{"compound": "diffusion of the O vacancy along the Σ13 (510)[001] symmetric tilt grain boundary in rock-salt MgO", "system": "q = 0", "method": "DD-PBE0", "remark": "not checked against measurements; not relaxed in its magnetic state", "segregation energy from the same defect in bulk MgO (negative if bound) [eV]": -0.67}